DFT results

Calculations on rhenium at the aluminum position in alpha-Al2O3 (R-3c, #167) (in its lowest form at each charge) with HSE06 (remark: the supercell may bias an open shell's anisotropy; not checked against measurements) yield a CTL (0/-1) referenced to the valence band edge, cell volume changed hydrostatically by -1.5% of 6.089 eV, a CTL (0/-1) referenced to the valence band edge, cell volume changed hydrostatically by +1.5% of 6.011 eV, a (0/-1) charge transition level above the VBM at -2% biaxial strain in the (001) plane of 6.014 eV, a (0/-1) charge transition level above the VBM at +2% biaxial strain in the (001) plane of 5.750 eV, a thermodynamic transition level (0/-1) relative to the valence band maximum, uniaxial stress along [100] giving -1% strain, energetically preferred orientation of 6.052 eV and a thermodynamic transition level (0/-1) relative to the valence band maximum, uniaxial stress along [100] giving +1% strain, energetically preferred orientation of 6.008 eV. Calculations on hydrogen at an interstitial site next to indium at the hafnium position in monoclinic HfO2 (P2_1/c, #14) (in its lowest form at each charge) with HSE06 (remark: the supercell may bias an open shell's anisotropy; not checked against measurements) yield a CTL (+1/0) referenced to the valence band edge, cell volume changed hydrostatically by -1.5% of 0.390 eV, a CTL (+1/0) referenced to the valence band edge, cell volume changed hydrostatically by +1.5% of 0.419 eV, a (+1/0) charge transition level above the VBM at -2% biaxial strain in the (001) plane of 0.436 eV, a (+1/0) charge transition level above the VBM at +2% biaxial strain in the (001) plane of 0.430 eV, a Fermi level above EV at which the stable charge state changes between +1 and 0, at -1% strain under uniaxial stress along [100] of 0.420 eV and a Fermi level above EV at which the stable charge state changes between +1 and 0, at +1% strain under uniaxial stress along [100] of 0.388 eV. Calculations on yttrium at the zirconium position next to nitrogen at the oxygen position in ordered Hf0.5Zr0.5O2 (Pc, #7) (an ordered alloy, in its lowest form at each charge) with HSE06 (remark: the supercell may bias an open shell's anisotropy; not checked against measurements) yield a CTL (+1/0) referenced to the valence band edge, cell volume changed hydrostatically by -1.5% of 1.988 eV, a CTL (+1/0) referenced to the valence band edge, cell volume changed hydrostatically by +1.5% of 2.043 eV, a (+1/0) charge transition level above the VBM at -2% biaxial strain in the (001) plane of 1.893 eV, a (+1/0) charge transition level above the VBM at +2% biaxial strain in the (001) plane of 2.120 eV, a Fermi level above EV at which the stable charge state changes between +1 and 0, at -1% strain under uniaxial stress along [100] of 1.958 eV and a Fermi level above EV at which the stable charge state changes between +1 and 0, at +1% strain under uniaxial stress along [100] of 2.064 eV. Calculations on B on Si's site next to interstitial Li in alpha-quartz SiO2 (P3221) (in its lowest form at each charge) with HSE06 (remark: the supercell may bias an open shell's anisotropy; not checked against measurements) yield a CTL (+1/0) referenced to the valence band edge, cell volume changed hydrostatically by -1.5% of 0.747 eV, a CTL (+1/0) referenced to the valence band edge, cell volume changed hydrostatically by +1.5% of 0.814 eV, a (+1/0) charge transition level above the VBM at -2% biaxial strain in the (001) plane of 0.731 eV, a (+1/0) charge transition level above the VBM at +2% biaxial strain in the (001) plane of 0.865 eV, a thermodynamic transition level (+1/0) relative to the valence band maximum, uniaxial stress along [100] giving -1% strain, energetically preferred orientation of 0.786 eV and a thermodynamic transition level (+1/0) relative to the valence band maximum, uniaxial stress along [100] giving +1% strain, energetically preferred orientation of 0.821 eV.